DFT results

According to r²SCAN with HSE06 band edges, a film of Sc3Ti on amorphous HfO2 (remark: a learned potential made the glass; doubtful) has a hole barrier height of 4.57 eV. According to r²SCAN with HSE06 band edges, a film of CoIr on amorphous Al2O3 (remark: a learned potential made the glass; doubtful) has a hole barrier height of 3.54 eV. At the r²SCAN with HSE06 band edges level, a film of PtSi3 on amorphous HfO2 (remark: a learned potential made the glass; doubtful) shows a hole barrier height of 4.07 eV. According to r²SCAN with HSE06 band edges, a film of NiPt on amorphous Al2O3 (remark: a learned potential made the glass; doubtful) has a hole barrier height of 3.25 eV. At the r²SCAN with HSE06 band edges level, a film of CaIr on amorphous ZrO2 (remark: a learned potential made the glass; doubtful) shows a hole barrier height of 4.31 eV. According to r²SCAN with HSE06 band edges, a film of Ta3Lu on amorphous HfO2 (remark: a learned potential made the glass; doubtful) has a hole barrier height of 4.44 eV. At the r²SCAN with HSE06 band edges level, a film of Al3Nb on amorphous HfO2 (remark: a learned potential made the glass; doubtful) shows a hole barrier height of 4.35 eV. At the r²SCAN with HSE06 band edges level, a film of FeSc on amorphous Al2O3 (remark: a learned potential made the glass; doubtful) shows a hole barrier height of 4.90 eV. At the r²SCAN with HSE06 band edges level, a film of Nb3Y on amorphous Al2O3 (remark: a learned potential made the glass; doubtful) shows a hole barrier height of 4.80 eV. At the r²SCAN with HSE06 band edges level, a film of RhSi on amorphous HfO2 (remark: a learned potential made the glass; doubtful) shows a hole barrier height of 3.80 eV. At the r²SCAN with HSE06 band edges level, a film of Sn3Al on amorphous Al2O3 (remark: a learned potential made the glass; doubtful) shows a hole barrier height of 4.27 eV. According to r²SCAN with hybrid band edges, the 4H-SiC/amorphous Nb0.8Zr0.2O2.4 interface (remark: a learned potential made the glass) has a valence band discontinuity (barrier for holes from the semiconductor into the insulator) of 2.27 eV.